{"compound": "Ba8CuGa2", "space_group": "#12", "system": "(110) surface plane, 10.8 Å slab", "method": "r2SCAN+SOC", "surface energy [J/m2]": 0.36}